DFT results

Crystal, Symmetry, Functional, Result
AsCaPd2, Pnma, DFT-r2SCAN, formation energy from the elements -0.87 eV/atom
orthorhombic lutetium chromite, -, DFT-r2SCAN, magnetization M 0.00 μB/atom